First-principles data

* silicon (Si) in Fd-3m, no. 227, Si-site Ti at the (111) ESF, charge state 0: HSE06 on r²SCAN geometries (VASP) (remark: not checked against measurements) ΔE_seg (site adjacent to the fault plane, nearest position, negative = segregation favored) -0.029 eV, E_seg at the most stable site near the fault, negative for binding -0.033 eV
* titanium (Ti) in P63/mmc, no. 194, Ge substituting for Ti at the I2 intrinsic stacking fault on (0001): RPBE on r²SCAN geometries (remark: not checked against measurements) ΔE_seg (site adjacent to the fault plane, nearest position, negative = segregation favored) -0.291 eV
* ruthenium (Ru) in Fm-3m, no. 225, interstitial carbon at an intrinsic stacking fault on the (111) plane: PBEsol on rescaled r²SCAN geometries (VASP) (remark: not checked against measurements) segregation energy at the lowest-energy site in the fault (negative = bound) 0.999 eV, E_seg at the most stable site near the fault, negative for binding 0.094 eV
* zirconium (Zr) in P63/mmc, no. 194, B interstitial at the (0001) I2 stacking fault: RPBE on r²SCAN geometries (remark: not checked against measurements) segregation energy at the lowest-energy site in the fault (negative = bound) -0.200 eV
* AlAs in F-43m, S on As's site at the antiphase boundary on (110), after sliding sideways from the ideal structure, charge +1: PBEsol on r²SCAN geometries (remark: not checked against measurements; the reference site may not be converged) ΔE_seg (site adjacent to the fault plane, nearest position, negative = segregation favored) 0.501 eV, E_seg at the most stable site near the fault, negative for binding -0.115 eV
* titanium nitride (TiN) in Fm-3m, no. 225, Zr_Ti at the (111) CTB with a cation twin plane: RPBE on r²SCAN geometries (remark: not checked against measurements) ΔE_seg (site adjacent to the fault plane, nearest position, negative = segregation favored) -0.306 eV
* gallium nitride (GaN) in P63mc, no. 186, Y_Ga at the PSF on the (11-20) plane, R = 1/2[1-101], q = 0: PBEsol on r²SCAN geometries (remark: not checked against measurements) ΔE_seg (site adjacent to the fault plane, nearest position, negative = segregation favored) -0.309 eV
* copper (Cu) in Fm-3m, no. 225, substitutional Li on the Cu site at the (111) intrinsic stacking fault: RPBE on r²SCAN geometries (remark: not checked against measurements) ΔE_seg (site adjacent to the fault plane, nearest position, negative = segregation favored) -0.017 eV